compound  space group  method  shear modulus [GPa]  Young's modulus [GPa]
orthorhombic V2C  Pnma  DFT (r2SCAN)  133  339
orthorhombic HgAuAgP2  Cmcm  r2SCAN+rVV10  21  57
orthorhombic CoK2O3  Cmce  r2SCAN+U  19  50
MgTe  F-43m  r2SCAN+rVV10  13  35